The (102) surface of TlAg2GaTe4 (I-4) was studied in r2SCAN+rVV10, where its surface energy equals 0.40 J m⁻².

BaMnAs$_2$O$_8$ (101) (No. 12) was studied in r2SCAN+U, where its surface energy equals 0.73 J m⁻².

Within LDA, the (10-11) surface of Ru2B3 (P63/mmc) is found to have a surface energy of 3.31 J m⁻².

Within r²SCAN, the (321) surface of A15 W3Si (Pm-3n) is found to have a surface energy of 2.91 J m⁻².

InMg$_2$SbN$_4$ (010) (No. 31) was studied in r²SCAN, where its surface energy equals 1.21 J m⁻².

GaMg$_2$CuS$_4$ (211) (No. 121) was studied in r2SCAN+rVV10, where its surface energy equals 0.87 J m⁻².

Within r²SCAN, U$_4$Rb$_3$O$_{12}$ (310) (No. 229) is found to have a surface energy of 0.85 J m⁻².

W$_8$Cu$_4$Bi$_3$LuO$_{32}$ (100) (No. 2) was studied in r²SCAN, where its surface energy equals 0.53 J m⁻².